rSCAN gives orthorhombic RbScGaF7 (No. 38) (remark: doubtful: it includes the strain energy of another functional's geometry) an energy of mixing from RbSc2F7 and RbGa2F7 in the Cmmm structure of 10.95 meV/atom.